Relaxed structures from a DFT study of these cases:
- the reaction Zr(NMe2)3* + F* + HNMe2(g) → Zr(NMe2)4* + HF(g) at a top Zr atom (originally bonded to 6 F) on amorphous ZrF4
- the reaction Zr(NMe2)4* → Zr vacancy + Zr(NMe2)4(g) at a top Zr atom (originally bonded to 6 F) on amorphous ZrF4
- the reaction Zr* + 4 F* → Zr vacancy + ZrF4(g) at a top Zr atom (originally bonded to 6 F) on amorphous ZrF4
- the reaction Zr* + 4 F* + 4 HNMe2(g) → Zr vacancy + Zr(NMe2)4(g) + 4 HF(g) at a top Zr atom (originally bonded to 6 F) on amorphous ZrF4
- the reaction Zr(NMe2)3* + F* + Ga(NMe2)3(g) → Zr(NMe2)4* + GaF(NMe2)2(g) at a top Zr atom (originally bonded to 6 F) on amorphous ZrF4
- the reaction Zr* + 4 F* + 4 Ga(NMe2)3(g) → Zr vacancy + Zr(NMe2)4(g) + 4 GaF(NMe2)2(g) at a top Zr atom (originally bonded to 6 F) on amorphous ZrF4
- a top Zr atom (originally bonded to 6 F) carrying 3 NMe2 (the surface has 3 F fewer) on amorphous ZrF4
- a top Zr atom (originally bonded to 6 F) carrying 4 NMe2 (the surface has 4 F fewer) on amorphous ZrF4

They can include metastable forms and reference structures, such as a clean host or a free molecule. Learned potentials proposed many of the starting structures, and made any amorphous part.

A slab (C8F80H24N4Zr21), relaxed in r2SCAN+rVV10 with the first 29 atoms held:
137
Lattice="11.8 0 0 0 11.8 0 0 0 32.5" pbc="T T F"
F 5.17 3.667 6
F 0.532 4.225 6.299
F 5.885 0.834 6.603
F 3.021 1.759 6.646
F 0.841 9.251 6.901
F 9.832 0.775 7.142
Zr 4.769 2.257 7.186
F 8.232 7.753 7.41
F 10.081 3.403 7.685
F 5.358 6.38 7.696
F 0.776 6.566 7.722
Zr 11.765 4.638 8.037
F 10.121 5.927 7.964
F 6.467 2.883 8.49
F 3.026 7.664 8.563
Zr 1.106 8.451 8.568
F 0.235 2.608 8.72
F 3.941 3.478 8.74
F 10.767 8.273 8.673
F 2.725 10.107 8.707
Zr 10.246 1.605 8.767
F 4.37 0.72 8.857
F 1.751 4.505 8.991
F 11.655 0.06 9.06
Zr 8.93 7.241 9.077
F 4.989 9.115 9.229
Zr 4.928 7.051 9.395
F 8.822 0.213 9.552
F 8.221 5.291 9.582
F 6.949 7.467 9.684
F 8.895 2.823 9.776
F 8.603 9.267 9.783
F 11.192 4.979 10.045
F 0.652 9.739 10.049
Zr 4.147 10.865 9.978
F 5.775 5.223 10.071
F 6.354 10.921 10.055
F 3.43 5.911 10.25
Zr 7.025 3.544 10.327
F 0.789 7.146 10.335
F 2.297 11.735 10.525
Zr 3.081 3.912 10.612
F 10.873 1.453 10.831
F 1.992 2.368 10.78
F 4.994 3.095 10.897
F 9.987 7.073 10.953
F 7.046 1.724 11.074
Zr 8.156 10.812 11.079
Zr 0.341 11.629 11.055
F 10.349 10.647 11.151
F 5.069 7.575 11.419
F 3.589 9.571 11.417
F 4.583 0.288 11.587
F 1.343 4.856 11.655
Zr 11.552 6.06 11.827
F 7.564 4.246 12.116
F 10.09 4.519 12.141
F 8.522 9.258 12.342
F 8.911 0.358 12.4
F 0.932 10.274 12.418
F 6.666 11.012 12.509
F 3.532 4.12 12.584
F 2.783 6.948 12.646
F 0.702 0.965 12.679
F 0.215 7.846 12.813
F 8.284 6.655 12.935
Zr 4.17 8.112 13.314
F 5.107 6.053 13.524
F 6.332 8.414 13.461
Zr 5.237 0.356 13.648
F 3.16 0.82 13.609
F 5.303 2.449 13.584
F 10.763 5.97 13.749
F 4.533 10.222 13.658
F 8.984 2.594 13.753
Zr 8.873 4.803 13.875
F 10.694 10.96 13.945
F 0.882 3.312 13.959
F 2.307 8.926 14.089
F 7.138 0.887 14.323
Zr 8.166 8.33 14.319
Zr 0.353 9.456 14.283
Zr 9.247 0.651 14.5
Zr 4.711 4.298 14.483
F 6.893 4.431 14.484
F 10.221 8.543 14.472
Zr 1.503 1.627 14.632
F 8.384 10.462 14.616
F 1.213 11.262 14.845
F 11.115 1.433 14.873
F 3.237 2.878 15.021
F 3.269 5.472 15.229
F 8.567 6.487 15.221
F 4.402 7.889 15.187
F 4.883 0.258 15.503
F 9.602 4.213 15.52
H 0.117 5.086 15.549
H 1.21 6.392 16.031
F 7.282 8.543 15.975
F 0.454 8.962 16.1
F 8.935 0.765 16.349
C 0.52 5.626 16.407
H 5.661 6.315 16.405
F 1.516 1.541 16.52
H 6.742 2.852 16.638
N 5.141 4.25 16.557
H 5.116 2.155 16.841
H 7.007 5.254 16.835
H 11.492 6.157 16.898
C 5.935 5.418 16.974
C 5.746 3.014 17.07
H 11.445 3.284 17.299
N 1.19 4.723 17.33
Zr 3.147 5.205 17.547
H 3.79 9.065 17.7
H 5.079 7.872 17.764
C 0.25 3.862 18.009
H 5.778 5.626 18.046
H 5.856 3.077 18.156
N 3.15 7.128 18.228
C 4.15 8.179 18.24
H 3.085 2.371 18.275
H 1.532 8.493 18.331
H 11.351 4.452 18.621
H 0.769 3.159 18.658
H 1.153 6.843 18.862
C 1.925 7.614 18.856
C 3.362 2.738 19.269
N 3.535 4.179 19.27
H 4.377 8.49 19.27
H 4.274 2.211 19.581
H 2.118 7.904 19.899
H 2.561 2.434 19.957
C 3.882 4.671 20.587
H 3.987 5.756 20.571
H 4.828 4.235 20.943
H 3.111 4.411 21.326

A slab (C8F80H24N4Zr21), relaxed in r2SCAN+rVV10 with the first 29 atoms held:
137
Lattice="11.8 0 0 0 11.8 0 0 0 32.5" pbc="T T F"
F 5.17 3.667 6
F 0.532 4.225 6.299
F 5.885 0.834 6.603
F 3.021 1.759 6.646
F 0.841 9.251 6.901
F 9.832 0.775 7.142
Zr 4.769 2.257 7.186
F 8.232 7.753 7.41
F 10.081 3.403 7.685
F 5.358 6.38 7.696
F 0.776 6.566 7.722
Zr 11.765 4.638 8.037
F 10.121 5.927 7.964
F 6.467 2.883 8.49
F 3.026 7.664 8.563
Zr 1.106 8.451 8.568
F 0.235 2.608 8.72
F 3.941 3.478 8.74
F 10.767 8.273 8.673
F 2.725 10.107 8.707
Zr 10.246 1.605 8.767
F 4.37 0.72 8.857
F 1.751 4.505 8.991
F 11.655 0.06 9.06
Zr 8.93 7.241 9.077
F 4.989 9.115 9.229
Zr 4.928 7.051 9.395
F 8.822 0.213 9.552
F 8.221 5.291 9.582
F 6.949 7.465 9.687
F 8.894 2.821 9.775
F 8.597 9.27 9.777
F 11.198 4.986 10.044
Zr 4.145 10.868 9.98
F 5.77 5.22 10.072
F 0.653 9.737 10.052
F 6.346 10.927 10.052
F 3.428 5.917 10.248
Zr 7.024 3.542 10.327
F 0.792 7.153 10.336
F 2.293 11.734 10.524
Zr 3.086 3.916 10.614
F 10.871 1.449 10.831
F 1.998 2.374 10.79
F 4.996 3.087 10.896
F 9.991 7.079 10.951
F 7.048 1.721 11.075
Zr 8.149 10.815 11.075
Zr 0.336 11.621 11.054
F 10.346 10.64 11.151
F 5.069 7.574 11.423
F 3.598 9.575 11.429
F 4.573 0.29 11.594
F 1.352 4.868 11.653
Zr 11.555 6.064 11.828
F 7.571 4.251 12.105
F 10.088 4.525 12.128
F 8.514 9.258 12.334
F 8.911 0.356 12.393
F 0.94 10.275 12.426
F 6.659 11.017 12.508
F 3.55 4.143 12.577
F 2.785 6.968 12.644
F 0.703 0.961 12.671
F 0.221 7.847 12.823
F 8.289 6.659 12.924
Zr 4.173 8.123 13.315
F 5.113 6.054 13.532
F 6.33 8.418 13.461
F 3.161 0.84 13.629
F 5.288 2.462 13.613
Zr 5.235 0.367 13.655
F 8.978 2.598 13.739
F 10.775 5.955 13.749
F 4.531 10.229 13.68
F 0.876 3.316 13.891
Zr 8.877 4.802 13.866
F 10.698 10.964 13.944
F 2.31 8.929 14.125
F 7.137 0.897 14.316
Zr 8.172 8.331 14.309
Zr 0.356 9.464 14.295
Zr 9.243 0.654 14.491
Zr 4.707 4.319 14.506
F 6.892 4.428 14.456
F 10.224 8.544 14.463
Zr 1.482 1.648 14.615
F 8.384 10.465 14.603
F 11.104 1.45 14.839
F 1.213 11.288 14.856
F 3.208 2.93 15.018
F 3.232 5.496 15.211
F 8.574 6.49 15.209
F 4.409 7.852 15.187
H 0.914 5.312 15.448
F 4.894 0.273 15.512
F 9.606 4.212 15.508
F 7.291 8.549 15.968
F 0.408 9.03 16.127
H 11.509 6.401 16.162
F 8.938 0.759 16.341
C 0.46 5.629 16.386
F 1.428 1.684 16.506
N 5.186 4.361 16.579
H 6.215 6.235 16.578
H 6.324 2.573 16.794
H 7.261 4.819 16.789
H 11.709 4.773 16.802
H 4.563 2.355 16.921
C 6.28 5.239 17.028
C 5.391 3.02 17.161
H 4.061 9.506 17.242
N 1.456 6.131 17.301
H 2.526 8.627 17.284
Zr 3.467 5.823 17.478
C 3.433 8.84 17.849
H 2.468 3.341 17.935
H 6.232 5.346 18.119
H 5.456 3.104 18.249
N 4.146 7.612 18.174
H 0.159 7.468 18.287
H 6.074 8.473 18.311
C 0.842 6.638 18.517
H 3.151 9.383 18.762
C 5.352 7.91 18.918
C 2.717 3.489 18.995
H 0.265 5.861 19.039
N 3.461 4.718 19.195
H 1.597 7.017 19.212
H 3.28 2.598 19.308
H 5.842 7.002 19.273
H 1.765 3.495 19.544
H 5.118 8.517 19.804
C 3.732 4.984 20.586
H 4.24 5.943 20.699
H 4.366 4.205 21.035
H 2.804 5.023 21.176

A slab (C8F80H24N4Zr21), relaxed in r2SCAN+rVV10 with the first 29 atoms held:
137
Lattice="11.8 0 0 0 11.8 0 0 0 32.5" pbc="T T F"
F 5.17 3.667 6
F 0.532 4.225 6.299
F 5.885 0.834 6.603
F 3.021 1.759 6.646
F 0.841 9.251 6.901
F 9.832 0.775 7.142
Zr 4.769 2.257 7.186
F 8.232 7.753 7.41
F 10.081 3.403 7.685
F 5.358 6.38 7.696
F 0.776 6.566 7.722
Zr 11.765 4.638 8.037
F 10.121 5.927 7.964
F 6.467 2.883 8.49
F 3.026 7.664 8.563
Zr 1.106 8.451 8.568
F 0.235 2.608 8.72
F 3.941 3.478 8.74
F 10.767 8.273 8.673
F 2.725 10.107 8.707
Zr 10.246 1.605 8.767
F 4.37 0.72 8.857
F 1.751 4.505 8.991
F 11.655 0.06 9.06
Zr 8.93 7.241 9.077
F 4.989 9.115 9.229
Zr 4.928 7.051 9.395
F 8.822 0.213 9.552
F 8.221 5.291 9.582
F 6.949 7.465 9.687
F 8.894 2.822 9.775
F 8.596 9.272 9.776
F 11.197 4.985 10.044
Zr 4.144 10.868 9.98
F 5.77 5.219 10.071
F 0.653 9.737 10.052
F 6.345 10.928 10.052
F 3.427 5.917 10.248
Zr 7.024 3.542 10.327
F 0.792 7.152 10.336
F 2.292 11.733 10.524
Zr 3.087 3.917 10.614
F 10.87 1.448 10.831
F 1.999 2.374 10.789
F 4.996 3.087 10.896
F 9.991 7.078 10.951
F 7.048 1.72 11.073
Zr 8.148 10.815 11.075
Zr 0.335 11.62 11.054
F 10.344 10.639 11.151
F 5.068 7.573 11.422
F 3.597 9.573 11.428
F 4.57 0.289 11.594
F 1.352 4.868 11.653
Zr 11.555 6.063 11.829
F 7.569 4.249 12.107
F 10.088 4.524 12.129
F 8.513 9.256 12.331
F 8.91 0.356 12.393
F 0.936 10.274 12.426
F 6.658 11.02 12.507
F 3.552 4.144 12.579
F 2.784 6.967 12.645
F 0.702 0.96 12.67
F 0.22 7.846 12.822
F 8.288 6.656 12.924
Zr 4.172 8.124 13.312
F 5.112 6.056 13.533
F 6.331 8.421 13.455
F 3.158 0.841 13.632
F 5.287 2.461 13.619
Zr 5.231 0.367 13.656
F 8.97 2.595 13.741
F 10.773 5.955 13.749
F 4.529 10.231 13.676
F 0.867 3.316 13.886
Zr 8.876 4.799 13.867
F 10.696 10.962 13.944
F 2.308 8.93 14.123
F 7.135 0.894 14.322
Zr 8.17 8.328 14.307
Zr 0.355 9.462 14.295
Zr 9.24 0.65 14.491
Zr 4.705 4.321 14.508
F 6.889 4.431 14.46
F 10.222 8.543 14.46
Zr 1.476 1.65 14.614
F 8.38 10.462 14.598
F 11.1 1.45 14.836
F 1.208 11.288 14.858
F 3.198 2.937 15.012
F 3.24 5.503 15.222
F 8.571 6.486 15.21
F 4.415 7.865 15.183
F 4.891 0.267 15.513
F 9.616 4.208 15.504
H 0.919 5.281 15.458
F 7.289 8.546 15.965
F 0.408 9.015 16.124
H 11.515 6.37 16.174
F 8.947 0.742 16.343
C 0.461 5.593 16.397
F 1.426 1.688 16.505
N 5.175 4.332 16.586
H 6.235 6.189 16.602
H 6.269 2.515 16.796
H 11.706 4.736 16.805
H 7.257 4.754 16.812
H 4.505 2.344 16.933
C 6.281 5.19 17.046
C 5.35 2.987 17.168
H 4.013 9.484 17.239
N 1.455 6.084 17.319
H 2.494 8.58 17.313
Zr 3.467 5.792 17.5
C 3.41 8.807 17.859
H 2.411 3.306 18.041
H 6.227 5.29 18.138
N 4.15 7.59 18.164
H 5.422 3.071 18.256
H 0.165 7.428 18.306
H 6.059 8.496 18.259
C 0.838 6.589 18.535
H 3.139 9.344 18.779
C 5.369 7.91 18.88
H 0.25 5.814 19.048
C 2.72 3.467 19.082
N 3.48 4.694 19.224
H 1.592 6.955 19.238
H 5.891 7.011 19.211
H 3.297 2.579 19.378
H 1.802 3.486 19.686
H 5.144 8.502 19.778
C 3.838 4.965 20.594
H 4.361 5.919 20.673
H 4.491 4.181 21.008
H 2.948 5.015 21.24

A slab (C8F80H24N4Zr21), relaxed in r2SCAN+rVV10 with the first 29 atoms held:
137
Lattice="11.8 0 0 0 11.8 0 0 0 32.5" pbc="T T F"
F 5.17 3.667 6
F 0.532 4.225 6.299
F 5.885 0.834 6.603
F 3.021 1.759 6.646
F 0.841 9.251 6.901
F 9.832 0.775 7.142
Zr 4.769 2.257 7.186
F 8.232 7.753 7.41
F 10.081 3.403 7.685
F 5.358 6.38 7.696
F 0.776 6.566 7.722
Zr 11.765 4.638 8.037
F 10.121 5.927 7.964
F 6.467 2.883 8.49
F 3.026 7.664 8.563
Zr 1.106 8.451 8.568
F 0.235 2.608 8.72
F 3.941 3.478 8.74
F 10.767 8.273 8.673
F 2.725 10.107 8.707
Zr 10.246 1.605 8.767
F 4.37 0.72 8.857
F 1.751 4.505 8.991
F 11.655 0.06 9.06
Zr 8.93 7.241 9.077
F 4.989 9.115 9.229
Zr 4.928 7.051 9.395
F 8.822 0.213 9.552
F 8.221 5.291 9.582
F 6.949 7.464 9.688
F 8.894 2.821 9.776
F 8.595 9.27 9.775
F 11.199 4.985 10.044
Zr 4.143 10.867 9.98
F 5.768 5.217 10.07
F 0.653 9.737 10.051
F 6.345 10.928 10.052
F 3.425 5.919 10.249
Zr 7.024 3.542 10.326
F 0.792 7.152 10.338
F 2.29 11.736 10.522
Zr 3.088 3.919 10.615
F 10.872 1.448 10.831
F 2.001 2.377 10.798
F 4.995 3.086 10.897
F 9.993 7.079 10.95
F 7.048 1.722 11.075
F 10.344 10.638 11.147
Zr 8.148 10.814 11.073
Zr 0.334 11.618 11.053
F 5.065 7.569 11.422
F 3.587 9.568 11.417
F 4.566 0.29 11.594
F 1.354 4.87 11.653
Zr 11.554 6.062 11.831
F 7.564 4.253 12.107
F 10.081 4.532 12.124
F 8.517 9.259 12.332
F 8.912 0.356 12.39
F 0.931 10.27 12.426
F 6.66 11.023 12.506
F 3.561 4.155 12.58
F 0.701 0.95 12.674
F 2.783 6.956 12.666
F 0.216 7.843 12.826
F 8.294 6.659 12.922
Zr 4.172 8.126 13.316
F 6.334 8.428 13.446
F 5.115 6.069 13.55
F 3.157 0.837 13.645
F 5.279 2.459 13.621
Zr 5.233 0.365 13.653
F 8.98 2.599 13.731
F 4.523 10.234 13.651
F 10.781 5.94 13.759
F 0.864 3.303 13.859
Zr 8.872 4.802 13.865
F 10.694 10.963 13.949
F 2.305 8.936 14.117
F 7.135 0.905 14.311
Zr 8.167 8.332 14.306
Zr 0.352 9.461 14.297
Zr 9.238 0.654 14.488
Zr 4.706 4.322 14.507
F 6.883 4.432 14.456
F 10.218 8.544 14.457
Zr 1.472 1.65 14.614
F 8.377 10.469 14.598
F 11.1 1.451 14.844
F 1.201 11.285 14.871
F 3.186 2.95 15.004
F 8.561 6.487 15.208
F 4.429 7.911 15.185
F 3.283 5.518 15.273
F 4.906 0.232 15.508
F 9.576 4.204 15.516
H 0.981 5.19 15.453
F 7.294 8.552 15.967
F 0.41 8.974 16.117
H 11.56 6.217 16.227
F 8.93 0.762 16.338
C 0.485 5.408 16.398
F 1.428 1.704 16.506
N 5.183 4.247 16.589
H 6.217 6.118 16.627
H 6.286 2.426 16.706
H 11.702 4.522 16.689
H 7.26 4.696 16.816
H 4.528 2.252 16.914
C 5.385 2.889 17.128
C 6.279 5.113 17.059
H 3.694 9.341 17.277
N 1.441 5.78 17.41
H 2.265 8.323 17.493
Zr 3.466 5.617 17.575
C 3.207 8.62 17.949
H 5.882 8.548 18.097
H 5.506 2.944 18.214
H 6.226 5.197 18.153
N 4.069 7.466 18.172
H 2.451 3.074 18.297
H 0.133 7.059 18.457
C 0.778 6.187 18.637
C 5.318 7.893 18.773
H 2.99 9.137 18.894
H 0.149 5.383 19.046
H 5.955 7.047 19.032
C 2.872 3.277 19.289
N 3.592 4.536 19.31
H 1.505 6.467 19.405
H 3.517 2.423 19.547
H 5.127 8.453 19.699
H 2.033 3.282 20
C 4.114 4.842 20.62
H 4.611 5.813 20.62
H 4.838 4.086 20.96
H 3.311 4.876 21.373
